Calculated properties

## wurtzite GaN [P63mc], Al on Ga's site next to F on N's site, charge +1, spin 1/2, about Cs symmetry, nucleus: N with 4 Ga at 1.94 to 1.95 Å, 1.94 Å from the atom with the most spin, mean of 2 alike
r2SCAN on HSE06 geometries results
remark: this charge is never the stable one; the sign means little, as η is near 1
quadrupole coupling eQVzz/h of ¹⁴N: 0.20 MHz

## hexagonal boron nitride, B on the N site next to N on the B site (B_N–N_B), at the measured lattice, charge +1, spin 1/2, about Cs symmetry, nucleus: N with 3 B at 1.44 to 1.50 Å, 2.65 Å from the atom with the most spin
r2SCAN on HSE06 geometries results
quadrupole coupling eQVzz/h of ¹⁴N: 0.21 MHz
net spin on the atom (in its Voronoi cell): 0.053 electrons

## wurtzite aluminum nitride, Be-for-Al substitution next to a Mg-for-Al substitution (Be_Al–Mg_Al), charge -1, spin 1/2, about Cs symmetry, nucleus: N with 3 Al at 1.84 to 1.87 Å and 1 Mg at 2.01 Å, 3.38 Å from the atom with the most spin, mean of 2 alike
PBEsol on HSE06 geometries results
remark: the sign means little, as η is near 1
quadrupole coupling eQVzz/h of ¹⁴N: -0.45 MHz

## β-silicon nitride, interstitial Ir (Ir_i), charge -2, spin 1/2, about C3h symmetry, nucleus: N with 3 Si at 1.73 to 1.79 Å, 2.57 Å from the atom with the most spin, mean of 3 alike
r2SCAN on HSE06 geometries results
remark: this charge is never the stable one
quadrupole coupling eQVzz/h of ¹⁴N: -1.39 MHz
net spin on the atom (in its Voronoi cell): 0.069 electrons